Simulation summary

Task: estimate the DFT (r2SCAN) result for Ru₂GdP₂ (I4/mmm, #139).
Answer: total magnetic moment per atom 0.00 μB per atom

Task: estimate the r2SCAN+rVV10 result for the (010) Pd₃Ac₂Ba surface (Cmcm, #63).
Answer: surface formation energy 0.39 J/m²

Q: What does DFT (r2SCAN) give for the (111) surface of LaRhGe2 (Cmcm)?
A: The surface formation energy is 1.14 J/m².

Q: What does an optimally tuned hybrid (PBE-based) give for cubic perovskite strontium hafnate?
A: The tuned short-range Hartree–Fock exchange fraction is 27.5 % and the spread of the Wannier function used for tuning is 1.28 Å².

Q: What does HSE06+D3 give for defect chalcopyrite zinc aluminum telluride?
A: The formation enthalpy is -0.53 eV per atom.

Task: estimate the r2SCAN+rVV10 result for SnSrS₃ (Pnma, #62).
Answer: formation enthalpy -1.34 eV per atom

Task: estimate the PBE-D3 result for the ZIF built from Zn nodes and linkers having Br in positions 2, 4 and 5.
Answer: index of refraction 1.537, static dielectric constant 2.70 and largest cavity diameter (LCD) 9.49 Å

Task: estimate the DFT (r2SCAN) result for cubic cesium strontium bromide.
Answer: mean atomic volume 42.5 Å³/atom

Q: What does r2SCAN+rVV10 give for BaNiRuAs2 (P4/nmm)?
A: The crystal density is 7.23 g/cm3, the energy relative to competing phases is 6 meV/atom, the cohesive energy Ec is 4.77 eV per atom and the N(EF) is 0.65 per eV per atom.

Task: estimate the NEVPT2 result for Ag3Al3(PO4)4 (P-1).
Answer: ⁴A2→⁴T2 transition energy of Cr³⁺ 1.72 eV and position of the Cr³⁺ ⁴T_1(⁴F) absorption band 2.75 eV

Q: What does r2SCAN+rVV10 give for the (101) Ni₂SrGe₂ surface (I4/mmm, #139) (without spin polarization)?
A: The surface formation energy is 1.25 J/m².

Q: What does PBEsol ΔSCF estimate give for SrAlH4Cl (P-1)?
A: The estimated energy of the trivalent cerium 5d state below the bottom of the conduction band is 2.06 eV.

Q: What does hybrid DFT (HSE06) give for SnMgI₄ (P2/c, #13)?
A: The calculated energy band gap is 2.88 eV.

Task: estimate the DFT (r2SCAN) result for Ba2CuO2I (Pmmn).
Answer: formation enthalpy -2.13 eV per atom

Q: What does DFT (r2SCAN) give for ordered Cd₀.₅Zn₀.₅ (R-3m, #166) (without spin polarization)?
A: The mean atomic volume is 18.4 Å³/atom.

Task: estimate the HSE06, with the vacuum from r2SCAN result for the (010) AlGa₂I₅ surface (P2₁/c, #14) (against: Si).
Answer: IP (HSE06) 6.30 eV and HSE06 electron affinity 2.82 eV